crystal & space group & system & functional & remark & total reaction energy per atom removed [eV] \\
\hline
(01-12) GaF3 at the fivefold site & - & reaction Ga* + 3 F* + pyridine(g) → Ga vacancy + GaF3(py)(g) (py = pyridine) at a top Ga atom (originally bonded to 5 F), surface area of 2.01 nm² per cell & ωB97M-V//r2SCAN+rVV10 & not checked against measurements & 2.75 \\
hexacoordinate site on the (100) face of ScF3 & - & reaction Sc* + 3 F* + 2 Si(CH3)3(OCH3)(g) → Sc vacancy + ScF(OCH3)2(g) + 2 SiF(CH3)3(g) at a top Sc atom (originally bonded to 6 F), surface area of 1.62 nm² per cell & RPBE//r2SCAN+rVV10 & r2SCAN+rVV10 missed its lab check on which materials etch; includes a rearrangement of the surface; the vacancy's form may be peculiar to r2SCAN+rVV10 & 4.06 \\
NiCl2(10-14) with a single extra NiCl2 formula unit & - & reaction Ni* + 2 Cl* + 2 CH3OH(g) → Ni(OCH3)2(g) + 2 HCl(g) at the added Ni atom (originally bonded to 4 Cl), surface area of 1.44 nm² per cell & HSE06-D3(BJ)//r2SCAN+rVV10 & r2SCAN+rVV10 missed its lab check on which materials etch & 3.04 \\
bulk CaO crystal & Fm-3m & etch reaction CaO(s) + 2 HCl(g) + pyridine(g) → CaCl2(py)(g) + H2O(g) (py = pyridine) & ωB97M-V//r2SCAN+rVV10 & only r2SCAN+rVV10 has a lab check's verdict & -0.36 \\
bulk CuCl crystal & F-43m & etch reaction CuCl(s) + HCOOH(g) → Cu(HCOO)(g) + HCl(g) & RPBE//r2SCAN+rVV10 & only r2SCAN+rVV10 has a lab check's verdict & 2.12 \\
bulk MnCl2 & R-3m & etch reaction MnCl2(s) + 2 PEt3(g) → MnCl2(PEt3)2(g) & ωB97M-V//r2SCAN+rVV10 & only r2SCAN+rVV10 has a lab check's verdict & 0.06 \\
(001) CuCl2 & - & reaction Cu* + 2 Cl* + H(Me2amd)(g) → Cu vacancy + CuCl(Me2amd)(g) + HCl(g) (Me2amd = N,N'-dimethylacetamidinate) at a top Cu atom (originally bonded to 4 Cl), surface area of 1.67 nm² per cell & HSE06-D3(BJ)//r2SCAN+rVV10 & r2SCAN+rVV10 missed its lab check on which materials etch; a lower magnetic state may exist; its electronic state is in doubt & 3.65 \\
F-covered bixbyite Y2O3(111) with 3.1 F atoms per nm² & - & reaction Y* + 3 F* + PMe3(g) → Y vacancy + YF3(PMe3)(g) at a top Y atom (originally bonded to 3 O and 3 F), surface area of 1.94 nm² per cell & RPBE//r2SCAN+rVV10 & not checked against measurements & 5.14 \\
(111) BaF2 & - & reaction Ba* + 2 F* + 2 C2H6(g) → Ba vacancy + Ba(C2H5)2(g) + 2 HF(g) at a top Ba atom (originally bonded to 7 F), surface area of 1.48 nm² per cell & ωB97M-V//r2SCAN+rVV10 & r2SCAN+rVV10 missed its lab check on which materials etch & 12.03 \\
rutile-structured SnO2(110) after surface fluorination to 9.3 F/nm² & - & reaction Sn* + 4 F* + 2 SiBr4(g) → Sn vacancy + SnF2Br2(g) + 2 SiFBr3(g) at a top Sn atom (originally bonded to 5 O and 1 F), surface area of 1.29 nm² per cell & ωB97M-V//r2SCAN+rVV10 & r2SCAN+rVV10 missed its lab check on which materials etch; sensitive to the slab's thickness & 3.71 \\
fluorinated monoclinic ZrO2(-111), with 18.0 F per nm² & - & reaction Zr* + 4 F* + Hacnac(g) → Zr vacancy + ZrF3(acnac)(g) + HF(g) (acnac = 4-iminopent-2-en-2-olate) at a top Zr atom (originally bonded to 6 F; already out on the surface, 6.4 Å from its lattice site), in a rebuilt form of the surface, 1.33 nm² cell & RPBE//r2SCAN+rVV10 & r2SCAN+rVV10 missed its lab check on which materials etch; the surface has many rebuilt forms, and lower ones may exist; the surface is metastable, as it has a lower form & 1.09 \\
CaF2(111) & - & reaction Ca* + 2 F* + 2 CH3OH(g) → Ca vacancy + Ca(OCH3)2(g) + 2 HF(g) at a top Ca atom (originally bonded to 7 F), 1.52 nm² cell & RPBE//r2SCAN+rVV10 & r2SCAN+rVV10 missed its lab check on which materials etch & 6.12 \\
anatase TiO2(101) after fluorination to 10.3 F nm⁻² & - & reaction Ti* + 4 F* + 2 SiI4(g) → Ti vacancy + TiF2I2(g) + 2 SiFI3(g) at a top Ti atom (originally bonded to 4 O and 2 F), surface area of 1.16 nm² per cell & ωB97M-V//r2SCAN+rVV10 & r2SCAN+rVV10 missed its lab check on which materials etch & 3.21 \\
bulk YF3 crystal & Pnma & etch reaction YF3(s) + 3 HCOOH(g) → Y(HCOO)3(g) + 3 HF(g) & rev-vdW-DF2//r2SCAN+rVV10 & only r2SCAN+rVV10 has a lab check's verdict & 3.69 \\
CoF2(110) & - & reaction Co* + 2 F* + 2 CH4(g) → Co vacancy + Co(CH3)2(g) + 2 HF(g) at a top Co atom (originally bonded to 5 F), 1.25 nm² cell & rev-vdW-DF2//r2SCAN+rVV10 & r2SCAN+rVV10 missed its lab check on which materials etch; its electronic state is in doubt & 6.14 \\
(001) SnF4 & - & reaction Sn* + 4 F* + Htfac(g) → Sn vacancy + SnF3(tfac)(g) + HF(g) (tfac = trifluoroacetylacetonate) at a top Sn atom (originally bonded to 6 F), surface area of 1.65 nm² per cell & HSE06-D3(BJ)//r2SCAN+rVV10 & r2SCAN+rVV10 missed its lab check on which materials etch & 3.76 \\